First-principles data

## orthorhombic La-Mg-Ga compound La$_{8}$MgGa$_{2}$ (#71)
r2SCAN results
Mg-site V$_{zz}$: 0.60 ×10²¹ V/m²
EFG asymmetry parameter η at the Mg site: 0.28
abs(C$_{Q}$) for Mg: 2.90 MHz
max. NQR freq. (Mg): 0.856 MHz
Ga-site V$_{zz}$: 3.02 ×10²¹ V/m²
EFG asymmetry parameter η at the Ga site: 0.45

## rhombohedral Sc-Ru-Rh-In compound Sc$_{4}$Ru$_{2}$RhIn (#166)
r2SCAN results
unscreened Drude ħω_p: 4.08 eV
first (lowest) plasmon energy: 13.04 eV
plasmonic FOM (−Re ε/Im ε) at 633 nm: 0.16
fraction of incident sunlight absorbed by an opaque specimen: 42 %
luminous transmittance of a 10 nm thick film: 37 %
spectral width of the hyperbolic regime: 0.00 eV

## rhombohedral rubidium samarium oxide RbSmO$_{2}$ (#166)
r2SCAN results
bulk/shear modulus ratio: 1.75
longitudinal wave velocity: 4.86 km s⁻¹
transverse wave speed c$_{T}$: 2.77 km s⁻¹
average sound speed v$_{avg}$: 3.08 km s⁻¹
Debye temperature θ$_{D}$: 349 K
minimum lattice contribution to the thermal conductivity: 0.84 W/(m·K)

## trigonal ordered GaSe$_{0.5}$S$_{0.5}$ (#164)
r2SCAN+rVV10 results
G: 21.3 GPa
E: 52.9 GPa
Poisson's ratio: 0.24
theoretical density: 4.51 g/cm³
bulk modulus: 28.3 GPa
universal anisotropy: 3.5

## monoclinic rubidium indium plutonium chloride Rb$_{2}$InPuCl$_{6}$ (#14)
r2SCAN+U results
magnetic moment: 0.50 μB per atom

## pyrite-type NiS2 (Pa-3)
r2SCAN results
pressure derivative of the band gap: -27.9 meV/GPa
calculated band gap volume deformation potential: 2.62 eV
calculated derivative of the smallest direct gap with respect to ln V: 2.15 eV
d ln M/d ln V: 0.42
bulk modulus: 93.8 GPa
experimental value: bulk modulus 109 GPa (vaesite, linear P-V fit to 4 GPa, static compression)

## LaNi2In3 (P6/mmm)
r2SCAN results
real dielectric function ε$_{1}$(633 nm): -3.3
imaginary permittivity ε″ at 633 nm: 16

## rhombohedral lithium silver lead bromide LiAgPb$_{2}$Br$_{6}$ (#146)
r2SCAN shifted to the HSE06 gap + SOC results
direct-transition absorption onset at α = 1 × 10⁴ cm⁻¹: 3.19 eV
calculated absorption onset relative to the band gap: 0.03 eV
direct-transition absorption onset at α = 10 × 10⁴ cm⁻¹: 3.45 eV
direct optical absorption coefficient α at λ = 589 nm: 0.00 per μm
ideal solar cell efficiency for a 0.5 μm thick absorber with direct absorption only: 2.8 %

## SrLa2Ag2 (P4/mbm)
r2SCAN results
calculated E$_{g}$: 0.00 eV

## Ti10FeSb5 (I422)
r2SCAN results
formation energy: -0.53 eV/atom

## hexagonal Ca-Cu-Zn compound CaCu$_{2}$Zn (#194)
r2SCAN results
interband part of Im ε(ω) at a photon energy of 3 eV: 3.7
interband part of Im ε(ω) at a photon energy of 5 eV: 4.6

## hexagonal N2 Sb1 Ti4 Zn1 (#187)
r2SCAN results
mean Bader charge on titanium atoms: 1.45 e
mean Bader charge on zinc atoms: -0.95 e
mean Bader charge on antimony atoms: -0.97 e
mean Bader charge on nitrogen atoms: -1.95 e

## NaMgUCl6 (P-31c)
r2SCAN+U results
calculated E$_{g}$: 2.57 eV

## rhombohedral calcium yttrium scandium sulfide Ca$_{3}$Y$_{3}$ScS$_{8}$ (#166)
r2SCAN results
spectral width of the hyperbolic regime: 0.04 eV
mean interband ε″ (800–2500 nm): 1.8

## tetragonal Ba-Pt-Zn-Sn compound Ba$_{2}$Pt$_{4}$ZnSn$_{3}$ (#115)
r2SCAN results
formation energy: -0.81 eV/atom

## hexagonal Y-Ni-Ga compound YNi$_{3}$Ga$_{2}$ (#191)
r2SCAN results
compression modulus: 139 GPa